Calculated properties

According to HISS, a rutile-type molybdenum dioxide(110) slab (6.9 Å film) has a density of states within about 0.2 eV of the Fermi level of 0.359 states/eV per atom. According to PBEsol, lithium manganese borate (P6̄, No. 174) (remark: not the ground state) has a largest spin moment on one atom of 4.156 μB.